First-principles data

compound & space group & case & functional & result \\
\hline
La2Au2CuPt3 & Cm & +2.4% biaxial strain in the (001) plane & r2SCAN & longest Pt–X distance (X = first-shell neighbor) 3.241 Å; relative change in the (001) interplanar spacing -2.778 % \\
Hf$_{2}$Pt$_{3}$Cu$_{3}$ & Pmmm & under an applied pressure of 4.5 GPa & r2SCAN & longest Pt–X distance (X = first-shell neighbor) 2.799 Å; (V − V$_{0}$)/V$_{0}$ -2.189 % \\
NbPt3 & Pmmn & -0.5% biaxial strain in the (001) plane & r2SCAN & longest Pt–X distance (X = first-shell neighbor) 2.852 Å; relative change in the (001) interplanar spacing 0.465 % \\
Cr3PtAu4 & P2/m & +1.2% uniaxial strain along [100] & PBEsol & longest Pt–X distance (X = first-shell neighbor) 2.840 Å; mean lateral strain ε$_{lat}$ -0.345 % \\
Fe$_{2}$CoPt$_{3}$ & Cmmm & - & r2SCAN & longest Pt–X distance (X = first-shell neighbor) 2.716 Å \\
Pt$_{3}$Se$_{4}$Te$_{2}$ & Cm & under an applied pressure of 6 GPa & r²SCAN+D3(BJ) & longest Pt–X distance (X = first-shell neighbor) 2.621 Å; (V − V$_{0}$)/V$_{0}$ -8.563 % \\
Nb$_{4}$CoPt$_{3}$Al$_{4}$ & Pm & [010] axis strained uniaxially by -0.8% & r2SCAN & longest Pt–X distance (X = first-shell neighbor) 2.542 Å; mean lateral strain ε$_{lat}$ 0.341 % \\
SnPtO$_{4}$ & Cmmm & - & r2SCAN & longest Pt–X distance (X = first-shell neighbor) 2.017 Å \\
TiNb5NiPt & Pmm2 & +1.5% biaxial strain in the (100) plane & r2SCAN & longest Pt–X distance (X = first-shell neighbor) 2.928 Å; relative change in the (100) interplanar spacing -0.858 % \\
Pt$_{7}$Ni$_{4}$ & P$\bar{1}$ & +2% (010) biaxial strain & PBEsol & longest Pt–X distance (X = first-shell neighbor) 2.787 Å; relative change in the (010) interplanar spacing -1.927 % \\
Zr$_2$Pt$_2$Te$_3$Se$_5$ & Pm & -0.8% axial strain in the [010] direction & r²SCAN+rVV10 & longest Pt–X distance (X = first-shell neighbor) 2.634 Å; mean lateral strain ε$_{lat}$ 0.258 % \\
ordered PtSi$_{0.25}$Ge$_{0.75}$ & Pm & -1% (100) biaxial strain & r2SCAN & longest Pt–X distance (X = first-shell neighbor) 3.071 Å; relative change in the (100) interplanar spacing 1.087 % \\
Pd$_{8}$Ni$_{3}$Pt & P1 & [100] axis strained uniaxially by -1.6% & PBEsol & longest Pt–X distance (X = first-shell neighbor) 2.843 Å; mean lateral strain ε$_{lat}$ 0.662 % \\
Fe$_{6}$Pt$_{5}$Ni & Immm & - & PBEsol & longest Pt–X distance (X = first-shell neighbor) 2.728 Å \\
VPtGa & Cmcm & -1.5% uniaxial strain along [010] & PBEsol & longest Pt–X distance (X = first-shell neighbor) 2.827 Å; mean lateral strain ε$_{lat}$ 0.503 % \\
NiPtBi$_{3}$ & P2$_{1}$/m & under an applied pressure of 4 GPa & r2SCAN & longest Pt–X distance (X = first-shell neighbor) 3.007 Å; (V − V$_{0}$)/V$_{0}$ -5.044 % \\